Q: What does r²SCAN give for an O atom (bonded to 2 In, 1 Ga and 1 Zn at 1.91 to 2.20 Å) in InGaZnO₄ (amorphous, quench rate = 3 K/ps) (quenched structure 4, no defects) (remark: such values missed their lab check; a learned potential made the glass)?
A: The quadrupole coupling C_Q of ¹⁷O is 1.18 MHz and the field-gradient asymmetry η is 0.80.

Task: estimate the r²SCAN result for an O atom (bonded to 1 In, 1 Ga and 2 Zn at 1.88 to 2.16 Å) in amorphous indium gallium zinc oxide with an atomic ratio of In:Ga:Zn = 2:2:1 (quenched structure 2, no defects) (remark: such values missed their lab check; a learned potential made the glass).
Answer: quadrupole coupling C_Q of ¹⁷O 2.10 MHz and field-gradient asymmetry η 0.56

Task: estimate the r²SCAN result for an O atom (neighbours Ga at 1.82 Å (which has 5 O), Zn at 1.89 Å (4 O), Zn at 1.99 Å (3 O); 2.48 Å from the defect) at an O vacancy (charge 0; the missing O was bonded to 2 Ga and 2 Zn; nearest metals Zn at 1.6 Å, Ga at 1.6 Å, Zn at 2.2 Å, Ga at 2.3 Å and Ga at 3.2 Å) in amorphous gallium zinc oxide with an atomic Ga:Zn ratio of 5:1 (remark: such values missed their lab check; a learned potential made the glass).
Answer: quadrupole coupling C_Q of ¹⁷O -4.98 MHz and field-gradient asymmetry η 0.86

Q: What does LAK on r2SCAN geometries give for an O atom (bonded to 2 In and 2 Zn; 2.89 Å from the defect) at an O vacancy holding two H (charge 0; as two H on metals; the missing O was bonded to 3 In and 1 Ga; nearest metals Ga at 1.9 Å, In at 2.3 Å, In at 2.6 Å, In at 2.6 Å and Ga at 3.3 Å) in amorphous indium gallium zinc oxide with an atomic ratio of In:Ga:Zn = 2:1:2 (remark: such values missed their lab check; a learned potential made the glass)?
A: The quadrupole coupling C_Q of ¹⁷O is 1.27 MHz.

Q: What does HSE06 on r2SCAN geometries give for an O atom (bonded to 1 Ga and 3 Zn; 3.74 Å from the defect) at an O vacancy holding one H (charge -1; as H on metal; the missing O was bonded to 1 In, 1 Ga and 1 Zn; nearest metals Zn at 1.9 Å, In at 2.2 Å, Ga at 2.4 Å, Ga at 3.0 Å and Ga at 3.4 Å) in amorphous indium gallium zinc oxide with an atomic ratio of In:Ga:Zn = 2:1:1 (remark: such values missed their lab check; a learned potential made the glass; metals trap two of the electrons, and in HSE06 such forms are almost never as stable as charge +1; includes a lasting rearrangement of the glass)?
A: The quadrupole coupling C_Q of ¹⁷O is 4.16 MHz.

Q: What does r²SCAN give for an O atom (bonded to 1 In and 3 Zn; 3.38 Å from the defect) at an O vacancy (charge +2; the missing O was bonded to 1 In and 3 Zn; nearest metals Zn at 2.0 Å, Zn at 2.2 Å, Zn at 2.5 Å, In at 2.6 Å and Zn at 3.4 Å) in amorphous indium zinc oxide with an atomic In:Zn ratio of 1:1 (remark: such values missed their lab check; a learned potential made the glass)?
A: The quadrupole coupling C_Q of ¹⁷O is 2.45 MHz and the field-gradient asymmetry η is 0.87.

Task: estimate the LAK on r2SCAN geometries result for an O atom (bonded to 3 In and 1 Ga; 3.81 Å from the defect) at interstitial H (charge -1; as a hydroxyl; nearest metals Ga at 2.4 Å, In at 2.4 Å, Zn at 2.6 Å, In at 2.8 Å and In at 3.1 Å) in amorphous In-Ga-Zn oxide (In:Ga:Zn = 10:1:1) (remark: such values missed their lab check; a learned potential made the glass; metals trap two of the electrons, and in HSE06 such forms are almost never as stable as charge +1; includes a lasting rearrangement of the glass).
Answer: quadrupole coupling C_Q of ¹⁷O -2.12 MHz

Task: estimate the r²SCAN result for an O atom (bonded to 1 In and 3 Zn; 2.92 Å from the defect) at an O vacancy holding two H (charge +2; as one H on metal and a hydroxyl; the missing O was bonded to 1 In and 2 Zn; nearest metals Zn at 1.9 Å, In at 2.2 Å, Zn at 2.4 Å, In at 3.1 Å and Zn at 3.6 Å) in amorphous indium gallium zinc oxide with an atomic ratio of In:Ga:Zn = 2:1:3 (remark: such values missed their lab check; a learned potential made the glass).
Answer: quadrupole coupling C_Q of ¹⁷O 1.60 MHz and field-gradient asymmetry η 0.71

Q: What does LAK on r2SCAN geometries give for an O atom (bonded to 3 In; 3.30 Å from the defect) at interstitial H (charge +1; as a hydroxyl; nearest metals Ga at 2.4 Å, Ga at 2.7 Å, In at 2.8 Å, Ga at 3.1 Å and Ga at 3.4 Å) in amorphous In-Ga-Zn oxide (In:Ga:Zn = 3:2:1) (remark: such values missed their lab check; a learned potential made the glass)?
A: The quadrupole coupling C_Q of ¹⁷O is 3.82 MHz.

Task: estimate the r²SCAN result for an O atom (bonded to 2 Ga and 2 Zn at 1.85 to 2.28 Å) in amorphous indium gallium zinc oxide with an atomic ratio of In:Ga:Zn = 1:3:6 (quenched structure 1, no defects) (remark: such values missed their lab check; a learned potential made the glass).
Answer: quadrupole coupling C_Q of ¹⁷O 4.01 MHz and field-gradient asymmetry η 0.66

Q: What does LAK on r2SCAN geometries give for an O atom (bonded to 1 Ga and 2 Zn at 1.85 to 1.94 Å) in amorphous Ga-Zn oxide (Ga:Zn = 1:2) (defect-free, quenched sample 1) (remark: such values missed their lab check; a learned potential made the glass)?
A: The quadrupole coupling C_Q of ¹⁷O is 4.65 MHz.

Q: What does LAK on r2SCAN geometries give for an O atom (bonded to 2 In, 1 Ga and 1 Zn at 1.92 to 2.37 Å) in amorphous indium gallium zinc oxide with an atomic ratio of In:Ga:Zn = 3:1:2 (quenched structure 5, no defects) (remark: such values missed their lab check; a learned potential made the glass)?
A: The quadrupole coupling C_Q of ¹⁷O is 2.27 MHz.